Calculated properties

An aluminum interstitial in Ag<sub>2</sub>HgSiTe<sub>2</sub>Se<sub>2</sub> [No. 5] was studied in a hydrogen-like model (on r²SCAN+rVV10's band mass) (remark: a hydrogen-like estimate), where its HSE06 donor charge transition level below the conduction band minimum equals 0.01 eV. TmCuW<sub>2</sub>O<sub>8</sub> [No. 13] was studied in DD-r²SCANH (remark: 4f levels left out), where its theoretical VBM–CBM gap equals 2.14 eV. ordered GeSe<sub>0.5</sub>S<sub>0.5</sub> [No. 26] was studied in HSE06+D3, where its formation energy from the elements equals -0.28 eV per atom. Within r²SCAN+rVV10, HgGeS [No. 11] is found to have a mean atomic volume of 24.3 Å3/atom. A (001) slab of Ag<sub>16</sub>Cu<sub>8</sub>MoP<sub>7</sub>Se<sub>32</sub> [No. 1] was studied in r²SCAN (remark: may be polar), where its E<sub>surf</sub> equals 0.31 J m-2. Within r²SCAN, the (201) surface of Ti6ZnSb [Pm-3] is found to have an E<sub>surf</sub> of 1.74 J m-2. Within r²SCAN+D4, PtTe2 [P-3m1] (orbitals: Pt Te) is found to have an E<sub>exf</sub> per unit area of 23.2 meV/Å², a relative Pt-s weight at the valence band edge of the isolated layer of 0.00 %, a Pt d character at the valence band maximum of the free-standing monolayer of 0.00 %, a relative Te-s weight at the valence band edge of the isolated layer of 0.00 %, a monolayer VBM Te(p) fraction of 97 % and a Pt s contribution to the monolayer conduction band minimum of 1 %. Within r²SCAN, V<sub>3</sub>SeCl<sub>7</sub> [No. 186] is found to have a bulk modulus K of 16 GPa. Mg<sub>2</sub>TaN<sub>3</sub> [No. 12] was studied in r²SCAN, where its formation energy from the elements equals -1.32 eV per atom. Within r²SCAN, Ta<sub>3</sub>Ga<sub>2</sub> [No. 127] is found to have a formation energy from the elements of -0.36 eV per atom. A (110) slab of Ti<sub>2</sub>AlSb<sub>3</sub> [No. 115] (slab: large) was studied in RPBE, where its DFT (RPBE) adsorption energy for Cl* equals -1.56 eV. Within r²SCAN, SrCu<sub>7</sub>O<sub>12</sub> [No. 204] is found to have a magnetic moment per atom of 0.00 μB per atom.